Simulation summary

Task: estimate the r2SCAN+rVV10 result for Si on the Hf sublattice paired with a missing O atom at the 180° ferroelectric domain wall on (010) in polar orthorhombic (Pca2₁) Hf0.5Zr0.5O2 (tetragonal pattern preserved, polar layers aligned, layered cation ordering along c, charge state 0, defect at (0, 0, 0) and (0.25, -0.25, 0.25) in the nonpolar parent cell, 3-fold coordinated O site, one defect per 53 Å² of wall area).
Answer: shortest bond distance around Si at the energetically preferred domain-wall site 1.67 angstrom, AIM charge of Si (Bader partitioning) at its optimal site at the domain wall 3.30 e, min. Si bond length (preferred domain) 1.67 angstrom and Bader charge of Si in its preferred domain 3.30 e

Q: What does r2SCAN meta-GGA give for layered hexagonal GaN co-doped with 8.33 cat% Sr and 8.33 cat% Sn, held flat (fully relaxed, single Ga40Sr4Sn4N48 SQS) (remark: not checked against measurements)?
A: The cell length a is 3.417 angstrom and the cell parameter c is 4.804 angstrom.

Task: estimate the HSE06 on r2SCAN geometries result for Na_i in amorphous Zn2SiO4 (total charge +1, EF halfway between the band edges, sample mean over cells with the metal at each cell's lowest-energy site) (remark: not checked against measurements; a learned potential made the glass; the glass settled further in some cells).
Answer: solution energy (atomic Na reference) -4.05 eV

Task: estimate the r2SCAN+rVV10 result for an F atom (in F6Mo; bonded to Mo; one of 2 alike) of reacted MoF6 (turned into F6MoO (with O from the slab, on Al)) on F/a-Al2O3 at 7.2 F atoms nm⁻² (adsorbed at an areal density of 0.90/nm²) (remark: one small patch, and a learned potential made the glass; the surface is metastable, as it has a lower form; other products may be lower).
Answer: d(F–Mo) 1.84 angstrom and z coordinate relative to the highest non-hydrogen atom of the slab without adsorbate -0.2 angstrom

Task: estimate the transition-state theory on CCSD(T)//PBE0-D3(BJ) with Lindemann falloff result for the gas-phase reaction SiH3OCH(CH3)2 → SiHOCH(CH3)2 + H2 (remark: the same calculation in ωB97M-V missed its lab check on main-group rates).
Answer: log10 of the rate constant in s⁻¹ at 300 °C in 100 Pa of N2 -11.2

Task: estimate the scalar-relativistic r2SCAN result for a neutral Ag atom interacting with a neutral Hf atom in vacuum (lowest state identified, spin-unrestricted SCF) (remark: spin-contaminated, so the true ground state's may differ).
Answer: number of excess majority-spin electrons at a distance of 2.4 Å 1

Task: estimate the r2SCAN meta-GGA result for a Zn atom (bonded to 4 O; 2.91 Å from the defect) at an O vacancy (charge +2; the missing O was bonded to 1 In, 1 Ga and 1 Zn; nearest metals In at 2.1 Å, Zn at 2.2 Å, Ga at 2.4 Å, Zn at 2.9 Å and Zn at 3.0 Å) in amorphous InGaZnO4 (remark: such values missed their lab check; a learned potential made the glass).
Answer: electric quadrupole interaction constant C_Q(⁶⁷Zn) 34.8 MHz and η (EFG) 0.56

Task: estimate the a mean-field microkinetic model on rev-vdW-DF2 (worse than guessing on published processes) result for thermal AB-cycle ALD of NiAl (A = Ni(CH2CHCH2)2, B = Al(CH3)3) on Al/Ni-terminated NiAl(110) (doses: 10 Pa for 2 s then 100 Pa for 10 s, with 5 s purges) (remark: this model missed its lab check; growth from the precursor alone may be false; the model has no sink for the precursor's carbon, so any that stays limits growth; unlimited, CVD-like growth from an endless supply of gas, off the film's composition, with solid C favoured; the co-reactant alone keeps depositing its own metal; the precursor alone deposits more if its residues can form a compound).
Answer: net growth per cycle (GPC) of Al at 300 °C 1.4 atoms/nm² and net growth per cycle (GPC) of Ni at 300 °C 0.34 atoms/nm²

Task: estimate the HSE06 on r2SCAN geometries result for InGaZnO4 (R3m) with W on 11.1% of the Ga sites (1.4×10²¹ cm⁻³) (crystal with Ga and Zn in separate layers, periodic array of neutral dopants, at the undoped r2SCAN lattice, site symmetry m, no spin-orbit coupling) (remark: not checked against measurements; another form is close in energy, and other methods may prefer it).
Answer: atom-projected weight of W at the conduction band edge EC 1.2 % and CBM spin splitting (minority − majority) 0.033 eV

Q: What does ωB97M-V/C-PCM//B3LYP-D4 give for H3O⁺-assisted hydrolysis of AlCl2(H2O)–AsH2 (a cluster mimicking AlAs) at the Al–As bond in water (hydrolysis in 1 M etchant with 3 extra explicit solvent waters) (remark: this method missed its lab check; includes the metal's uptake of water; the metal may hold too few waters)?
A: The Gibbs energy change ΔG for forming the prereaction complex from the separated reactants at 25 °C is 34.0 kJ mol⁻¹, the ΔG‡ of the first step (H transfer) measured from the separated reactants at 25 °C is 49.8 kJ mol⁻¹, the free energy ΔG of the uncleaved intermediate (no group other than water added to the metal) measured from the separate reactants at 25 °C is -63.7 kJ mol⁻¹ and the Gibbs free energy of the product complex relative to the separated reactants at 25 °C is -71.1 kJ mol⁻¹.

Task: estimate the rev-vdW-DF2 result for SiF/Mo3Si(110) adlayer system with Si termination (cell cross-section 1.35 nm^2) (remark: at best metastable in rev-vdW-DF2; a forced packing, past saturation).
Answer: work function of the adsorbate-covered surface at 14.0 per nm² 6.48 eV and mean Bader charge per adsorbate at 14.0 per nm² -0.03 e

Task: estimate the transition-state theory on r2SCAN+rVV10 result for MoCl5 adsorbed on a full inhibitor layer of ethanol (bound by EtOH → C2H5O* + ½ H2; 5.9 per nm²), less one molecule per cell, on pristine Mo(110) (simulation cell cross-section 1.54 nm²) (remark: not checked against measurements; the inhibitors move aside, over an unknown barrier; the reference layer relaxed to a lower form; with estimated vibrations).
Answer: molecular desorption activation energy from the local Arrhenius slope at 400 °C 5.42 eV, log10 A (s⁻¹), molecular desorption, 400 °C 18.1, log10(k_des/s⁻¹) for molecular desorption at 250 °C -34.2, log10(k_des/s⁻¹) for molecular desorption at 400 °C -22.5 and log10(k_des/s⁻¹) for molecular desorption at 550 °C -15.1

Task: estimate the RPBE result for substitutional S on Sc sites at the Al3Sc(111)/TaN(0001) interface (WC-type TaN, N-terminated) (1 solute per 0.87 nm², 1:4 surface unit cell match, twist angle 0°, TaN strain -1.6% and -1.6%) (remark: not checked against measurements; an idealized interface, with no sites tried inside the TaN).
Answer: E_seg,min (from a substitutional site in bulk Al3Sc, negative if bound) -0.83 eV

Task: estimate the B2GP-PLYP-D3(BJ)//ωB97X-D3(BJ) result for the gas-phase dissociative electron attachment e⁻ + HSCH2CH2SH → CH2CH2SH + SH⁻ (parent molecule: 1,2-ethanedithiol) (remark: not checked against measurements).
Answer: thermochemical onset at 0 K 0.85 eV

Task: estimate the r2SCAN meta-GGA result for an O atom (bonded to 2 In and 2 Zn; 2.53 Å from the defect) at an O vacancy holding one H (charge +1; as H on metal; the missing O was bonded to 2 In and 2 Zn; nearest metals Zn at 2.0 Å, In at 2.2 Å, Zn at 2.2 Å, In at 2.3 Å and Ga at 3.7 Å) in amorphous InGaZnO_x (In/Ga/Zn molar ratio 5/1/6) (remark: not checked against measurements; a learned potential made the glass; without the cell's charged background, about 0.2 eV higher per unit of positive charge; with the core hole its sign may differ).
Answer: initial-state O 1s binding energy relative to the average for oxygen in the defect-free film 0.16 eV and O 1s binding energy shift in the initial-state approximation, relative to the same atom without the defect 0.29 eV

Q: What does HSE06 hybrid DFT give for F on O's site in amorphous In-Ga-Zn oxide (In:Ga:Zn = 1:1:4) (at an O site originally bonded to Ga at 1.84 Å, Zn at 1.99 Å, In at 2.18 Å, Zn at 2.25 Å, Fermi level at the conduction band minimum, against ½F2 and ½O2) (remark: a learned potential made the glass; not checked against measurements; one site in one model; in a larger cell the conduction band may take its electrons)?
A: The E_form, charge state -1 is 0.17 eV.

Q: What does RPBE//r2SCAN+rVV10 give for a neutral Te atom on P's site in InP(001)-2×2:H (one hydrogen bonded to each dimer, in-plane cell area 1.39 nm²) (remark: r2SCAN+rVV10 missed its lab check; the dopant has lost some of that site's bonds)?
A: The segregation energy from the ninth atomic layer to the top atomic layer (a threefold site next to one anion) (negative if favourable) is -0.70 eV.

Q: What does HSE06 ΔSCF on r2SCAN+rVV10 geometries give for an O atom (bonded to H and C, and to Al of the surface) of intact adsorbed iPrOH on clean AlN(10-10) surface (adsorbed at an areal density of 1.08/nm²) (remark: its lab check passed, but had no case like this; at best metastable, as a reacted form is lower)?
A: The O 1s core ionization energy (relative to the vacuum level of the surface with no adsorbate, calibrated using one experimental peak) is 539.47 eV.

Q: What does RPBE//r2SCAN+rVV10 give for the reaction O-H* + AlCl3 → O-AlCl2* + HCl (first ligand exchange) on hydroxylated wurtzite ZnO(0001) with 5.6×10¹⁴ cm⁻² bridging OH groups (periodic surface cell, 1.08 nm²) (remark: not checked against measurements; the polar slab has an unscreened field)?
A: The energy of reaction between isolated reactants and isolated products is -1.57 eV, the E(separated products, best site found) − E(separated reactants) is -1.51 eV, the reaction energy from separated reactants to adsorbed products, before desorption is -1.77 eV and the energy of desorption of the gaseous product is 0.20 eV.

Q: What does HSE06 on r2SCAN geometries give for a Ga atom (bonded to 5 O; 2.04 Å from the defect) at an O vacancy (charge +2; the missing O was bonded to 3 In and 1 Ga; nearest metals Ga at 2.0 Å, In at 2.3 Å, In at 2.5 Å, In at 2.7 Å and In at 3.3 Å) in amorphous In-Ga oxide (In:Ga = 1:1) (remark: such values missed their lab check; a learned potential made the glass)?
A: The ⁷¹Ga QCC (C_Q) is -24.8 MHz.

Q: What does HSE06 hybrid DFT give for diffusion of gallium-site aluminum via gallium vacancies in zinc-blende gallium monophosphide [F-43m] (path: the lowest for long-range travel, charge -3) (remark: a rival form or path lies close; not checked against measurements)?
A: The lowest principal value of the elastic dipole difference, saddle point minus orientation-averaged ground state (positive = expansive) is -4.2 eV, the ΔP2 (ΔP1 ≤ ΔP2 ≤ ΔP3), principal values of the saddle-point elastic dipole minus the orientation-averaged ground-state dipole, positive = expansive is -1.2 eV and the largest principal value of the saddle-point elastic dipole tensor relative to the orientationally averaged ground-state dipole tensor (positive for lattice expansion) is 5.3 eV.

Q: What does HSE06 on r2SCAN geometries give for an O atom (of a hydroxyl; neighbours In at 2.12 Å (which has 5 O), Zn at 2.24 Å (5 O), In at 2.28 Å (6 O); H at 1.009 Å; 1.01 Å from the defect) at interstitial H (charge +1; as a hydroxyl; nearest metals Zn at 2.5 Å, In at 2.7 Å, In at 2.7 Å, In at 2.7 Å and Zn at 2.9 Å) in amorphous InGaZnO_x (In/Ga/Zn molar ratio 2/1/3) (remark: such values missed their lab check; a learned potential made the glass; includes a lasting rearrangement of the glass; the sign means little, as η is near 1)?
A: The NQCC C_Q for ¹⁷O is -4.31 MHz and the η (EFG) is 0.91.

Q: What does r2SCAN on r2SCAN+rVV10 geometries give for a Hf atom (in C6H18HfN3; bonded to 3 N, and to 2 W of the surface) of the adsorbed product of the step Hf(NMe2)4 → Hf(NMe2)3* + NMe2* on bare W(110) surface (adsorbed at an areal density of 0.88/nm²) (remark: the product may have lower forms)?
A: The ground-state partial charge on Hf from Bader analysis is 1.89 e, the final-state Bader charge of Hf, including the core-hole charge is 1.48 e and the Bader electron gain ΔN of the adsorbate in response to core ionization (overestimates the transferred charge) is 1.24.

Task: estimate the transition-state theory on RPBE with r2SCAN+rVV10's prefactor result for a single Ru adatom on Ta(110) with Al in a quarter of its top layer (remark: not checked against measurements; the added element's arrangement is assumed).
Answer: single-path hopping rate in the most favourable direction at 25 °C 8.4e-06 s⁻¹, single-path hopping rate in the most favourable direction at 100 °C 0.029 s⁻¹, single-path hopping rate in the most favourable direction at 250 °C 310 s⁻¹ and single-path hopping rate in the most favourable direction at 400 °C 54000 s⁻¹